Simulation summary

hexafluoroacetylacetone (enol) adsorbed on a free monolayer of WS2, coverage 0.72 × 10¹⁴ cm⁻², molecular state by r²SCAN+rVV10 -> shortest non-bonded adsorbate C to surface S distance 3.36 Å, largest C-F bond length change, adsorbed minus free molecule 0.020 Å